Calculated properties

amorphous HfO2 with 6.7 F per nm², surface Hf atom (bonded to 3 O, 3 F and H, and to C and Zn of the adsorbate; 2.6 Å below the adsorbate-free surface's top heavy atom) beside intact adsorbed ZnEt2, coverage 0.84 per nm² / HSE06 ΔSCF on r²SCAN+rVV10 geometries (remark: its lab check passed, but had no case like this; one small patch, and a learned potential made the glass; the surface is metastable, as it has a lower form; a bond of the surface opens; less sure for a transition metal in a compound) / ΔBE(Hf 4f7/2) vs. the substrate peak 0.60 eV